DFT results

Within optB88-vdW//rev-vdW-DF2, dissociation of adsorbed CH₃CHCH into CH₃CCH* and H* on Si-terminated Mo₅Si₃(110) (remark: the same calculation in rev-vdW-DF2 missed its lab check) is found to have an activation energy from the adsorbed reactant of 0.72 eV.
The nitrogen-manganese pair (Nᵢ–Mn_Ga) in GaN (lowest-energy configuration for each charge state) was studied in DD-r²SCAN (remark: not checked against measurements), where its defect relaxation volume in charge state -1 at E_F = E_VBM equals 11.6 Å^3, its Ω_rel for q = -1 with E_F at the conduction-band minimum equals 5.5 Å^3, its linear strain dependence of the formation energy under in-plane biaxial tension on (001), defect charge -1, Fermi level pinned at the valence band edge equals -236 meV/%, its minimum ∂E_form/∂ε over orientations, uniaxial tension along [100] with lateral relaxation, charge state -1, Fermi level at E_v equals -104 meV/% and its max. dE_f/dε over orientations (uniaxial stress ∥ [100], tensile ε > 0, q = -1, E_F = E_VBM) equals -67 meV/%.
GaN (P63mc) with Ca on 6.25% of the Ga sites (2.7×10²¹ cm⁻³) (periodic array of neutral dopants, at the undoped r2SCAN lattice, no spin-orbit coupling) was studied in HSE06 on r²SCAN geometries (remark: not checked against measurements; one dopant per cell can't show mixed charge states), where its host-band free-carrier count per dopant equals 0.00.
The B-C interstitial pair in Mo (Im3̄m) (108-site cell, pair separation 2.87 Å, 2 common host neighbours, B with 6 and C with 6 Mo neighbours) was studied in DFT-r2SCAN (remark: not checked against measurements; the interaction reaches far, so further shells and periodic images may matter), where its binding energy (positive for attraction) equals 0.405 eV.
Within DFT-HSE06, Ta on Hf's site next to Y on Hf's site in monoclinic HfO2 (P21/c) (charge -1, spin 1/2, about C1 symmetry, nucleus: Y with 7 O at 2.17 to 2.36 Å, part of the defect, 3.31 Å from the atom with the most spin) (remark: hardly checked against measurements for such a metal; the isotropic part lacks core polarization) is found to have an A_iso(⁸⁹Y) of -1.25 MHz and a ⁸⁹Y dipolar hyperfine coupling constant T (A∥ = A_iso + 2T) of -0.15 MHz.
Within harmonic transition-state theory on rev-vdW-DF2, the surface reaction CHC(O)O* + O* ⟶ CC(O)O* + OH* on the Rh(100) slab (remark: this method missed its lab check on barriers) is found to have a 200 °C forward rate constant per site at unit coverages, log10(k/s⁻¹) of 4.9, a 300 °C forward rate constant per site at unit coverages, log10(k/s⁻¹) of 6.2, a 400 °C forward rate constant per site at unit coverages, log10(k/s⁻¹) of 7.1 and a log₁₀(k_−1/s⁻¹), reverse step, per site with θ = 1 for each reacting adsorbate, T = 300 °C of 6.1.
Within r²SCAN+rVV10, Pca21-phase Hf₀.₅Zr₀.₅O₂ doped with 6.25% Gd and 3.12% Ti (cation-site basis) and containing 1.56% compensating O vacancies (O-site basis) (cell and ions relaxed to zero stress, single Zr₁₅Hf₁₄Gd₂TiO₆₃ SQS cell) is found to have a direction-averaged clamped-strain static permittivity of 24.8, a κ along the long axis a (static, fixed strain) of 20.7, a clamped static relative permittivity along b of 25.4 and a static relative permittivity ε_r along the polar c-axis at constant strain of 28.2.
Zn-doped antipolar orthorhombic Pbca Hf₀.₅Zr₀.₅O₂ with 3.12% Zn on the cation sites and 1.56% charge-compensating O vacancies on the O sites (Zr₁₆Hf₁₅ZnO₆₃ SQS supercell, one configuration, matched to the polar phase's (001) plane at 0% biaxial strain, own lowest-energy orientation) was studied in r²SCAN+rVV10, where its O effective coordination number equals 3.4 and its average length of bonds to O equals 2.140 Å.
Within rev-vdW-DF2, the band of the Ir-C stretch of CH2 bonded to C and Ir (2 modes per cell) at the reacting site after the step ZnEt* → Zn* + Et* (earlier: ZnEt2 dissociates at its bond to Et) on clean Ir(111) surface (cell area 1.0 nm²) (remark: such values missed their lab check in r2SCAN+rVV10; the product may have lower forms) is found to have an intensity-weighted centroid of the harmonic frequencies of 463 cm-1.
Co(acac)3 adsorbed on Co/Si-terminated CoSi(100) precovered with 2.6 CH3 per nm² (1.56 nm² cell, acac: acetylacetonate) was studied in optB88-vdW//rev-vdW-DF2 (remark: the same calculation in rev-vdW-DF2 missed its lab check on clean surfaces), where its E_ad (negative = bound) equals -2.09 eV and its ΔE_ads relative to the clean surface (positive = weaker adsorption) equals 0.23 eV.
Within r²SCAN+rVV10, La/Mo-codoped ZrO₂ in the antipolar Pbca phase, 6.25 cation% La and 3.12 cation% Mo (cell and ions relaxed to zero stress, single Zr₂₉La₂MoO₆₄ SQS cell) (remark: not checked against measurements) is found to have a total energy difference with respect to the polar Pca2_1 polymorph of -13.5 meV per formula unit.
the reaction AlH3(N(CH3)3)* → AlH2(N(CH3)3)* + H* on Al-terminated θ-CuAl2(001) precovered with 21.9 Cu per nm² (1.46 nm² cell) was studied in rev-vdW-DF2 (remark: the layer has a lower arrangement that the search missed; the surface itself rearranges; counts from the reactant's rearranged layer; the layer is metastable), where its breaking Al-H bond distance at the TS equals 2.61 Å, its ν_imag of the transition state (magnitude, slab frozen) equals 190 cm-1, its net adsorbate charge at the transition state from Bader analysis equals 0.38 e and its zero-point energy correction to the forward activation energy equals -0.02 eV.
Within HSE06 on r²SCAN geometries, the O atom (of those within 4 Å) whose 1s level changes most at an O vacancy (charge +2) in amorphous InGaZnO4 (cooled at 270 K/ps) (remark: such values missed their lab check; a learned potential made the glass; some sites aren't minima in HSE06; some sites include a lasting rearrangement of the glass) is found to have a mean magnitude of the ¹⁷O quadrupolar coupling constant C_Q over 34 sites of 4.15 MHz, a minimum absolute nuclear quadrupole coupling constant C_Q of oxygen-17 among 34 sites of 0.97 MHz, a maximum magnitude of the ¹⁷O quadrupolar coupling constant C_Q over 34 sites of 7.35 MHz and a variability (1 SD) in the magnitude of the ¹⁷O QCC (C_Q) across 34 sites of 1.81 MHz.
a monolayer of MgCl₂ stacked on an identically oriented PtSe₂ monolayer in the AbC AbC arrangement (sites labeled bottom to top, uppercase for anions and lowercase for cations, strained to the same lattice parameter) was studied in optB86b-vdW (remark: not checked against measurements), where its VBM relative to the vacuum level above equals -5.532 eV and its conduction band edge with respect to the vacuum level above the slab equals -4.231 eV.
An O atom (bonded to 2 Ga and 1 Zn; 3.72 Å from the defect) at interstitial H (charge +1; as a hydroxyl; nearest metals Zn at 2.4 Å, Zn at 2.6 Å, Zn at 2.8 Å, Ga at 2.9 Å and In at 3.0 Å) in amorphous In-Ga-Zn oxide (In:Ga:Zn = 1:1:2) was studied in LAK on r²SCAN geometries (remark: such values missed their lab check; a learned potential made the glass; includes a lasting rearrangement of the glass), where its electric quadrupole coupling constant C_Q of the O-17 nucleus equals 4.37 MHz.
Within PBE0-D3(BJ) on r²SCAN+rVV10 geometries, the reaction Si-CH3 + HBr → Si-Br + CH4 of one molecule with one Si-CH3 bond in hydrogenated amorphous silicon-carbon alloy (a-SiC:H) with 42 at.% H (model composition Si₄₀C₄₄H₆₀) (at a representative 1.89 Å Si–C bond, with the attacked Si coordinated by 4 C, and the leaving C by 3 H and 1 Si at 111°, 111° and 112° to that bond) (remark: the same calculation in r2SCAN+rVV10 missed its lab check on reaction energies; the glass is a bond-switching model) is found to have a reaction energy (relative to the gas-phase molecule and pristine glass, by-product in the gas phase, negative if exothermic) of -1.35 eV.
h-BN monolayer, free-standing, with a 21.8° tilt grain boundary of 5- and 7-membered rings with like-atom N-N bonds, and one Cd atom (at the saddle point for penetration through the sheet) was studied in r²SCAN+rVV10, where its deformation energy of the sheet equals 8.51 eV.
Within transition-state theory on HSE06-D3(BJ)//r²SCAN+rVV10 with a ωB97M-V cluster correction, the reaction O-Ta(NMe2)2(OH)2* + H2O → O-Ta(NMe2)(OH)3* + HNMe2 (co-reactant's ligand exchange; following O-H* + Ta(NMe2)5 → O-Ta(NMe2)4* + HNMe2 and then O-Ta(NMe2)4* + H2O → O-Ta(NMe2)3(OH)* + HNMe2 and then O-Ta(NMe2)3(OH)* + H2O → O-Ta(NMe2)2(OH)2* + HNMe2; the grafted Ta is bonded to one O and one OH of the surface) on α-cristobalite SiO₂(101) with a single-silanol surface concentration of 4.9 × 10¹⁴ cm⁻² (1.63 nm² supercell) (remark: r2SCAN+rVV10 missed its lab check on barriers; the products lie above the transition state) is found to have a base-10 logarithm of the forward reaction rate (s⁻¹ per vacant site) for the gaseous reactant at 1 Torr and 200 °C of 4.6, a base-10 logarithm of the forward reaction rate (s⁻¹ per vacant site) for the gaseous reactant at 1 Torr and 300 °C of 4.1, a base-10 logarithm of the forward reaction rate (s⁻¹ per vacant site) for the gaseous reactant at 1 Torr and 400 °C of 3.7, a log10 of the first-order rate constant in s⁻¹ for barrier crossing from the adsorbed state at 100 °C of 7.6, a log10 of the first-order rate constant in s⁻¹ for barrier crossing from the adsorbed state at 200 °C of 8.6 and a log10 of the first-order rate constant in s⁻¹ for barrier crossing from the adsorbed state at 300 °C of 9.3.
Within HISS, the vacancy-calcium pair (VGa–CaGa) in monoclinic Ga₂O₃ (4-fold O-coordinated Ga site (mean distance 1.84 Å) and 6-fold O-coordinated Ga site (mean distance 2.00 Å), total magnetic moment 1 μB for q = -1 and 0 μB for q = -2) (remark: one charge is never the lowest (negative U); the host also self-traps holes; such values missed their lab check) is found to have a vertical emission energy for radiative hole capture at charge state -2 of 1.27 eV and a vertical excitation energy from the VBM to the defect level, initial charge state -1 of 4.95 eV.
The band of the umbrella of CH3 bonded to Pt (the higher in wavenumber of 2 such; one mode per cell) at the reacting site after the step Pt(MeCp)Me3 → C9H15Pt* + H* (Pt(MeCp)Me3 dissociates at a C-H bond of the ring's methyl) on clean Ru(0001) surface (cell area 1.0 nm²) was studied in rev-vdW-DF2 (remark: such values missed their lab check in r2SCAN+rVV10; the product may have lower forms), where its wave number (harmonic) equals 1245 cm-1.
the aqueous cleavage of the Si-Si bond of SiH(OSiH3)2-SiH3 (a cluster model of silicon's native oxide) by OH⁻ with N(CH3)4⁺ (associative route in 1 M pre-associated etchant with 3 extra explicit solvent waters) was studied in r²SCAN-D4/SMD//B3LYP-D4 (remark: this method missed its lab check; the change with temperature is unreliable), where its lg(k/s⁻¹) per bond from Eyring theory at 80 °C and c(preassociated etchant) = 1 mol/L equals 7.1.
Within ωB97M-V//ωB97X-D3(BJ), the product-side complex in the gas-phase protolytic ligand exchange HfF₃I + HI → HfF₂I₂ + HF (singlet state) (remark: not checked against measurements) is found to have an enthalpy change from the free reactants at 298 K of 7.3 kJ mol⁻¹.
Within RPBE on r²SCAN geometries, La on W's site in amorphous WSi2 (mean over sites) (remark: not checked against measurements; a learned potential made the glass) is found to have a substitutional formation energy referenced to bulk La and bulk W of 1.16 eV.
An O atom (bonded to 3 Ga at 1.85 to 1.98 Å) in amorphous In-Ga-Zn oxide (In:Ga:Zn = 1:4:1) (defect-free, quenched sample 8) was studied in DFT-r2SCAN (remark: such values missed their lab check; a learned potential made the glass), where its electric quadrupole coupling constant C_Q of the O-17 nucleus equals 6.05 MHz and its quadrupole asymmetry parameter η equals 0.35.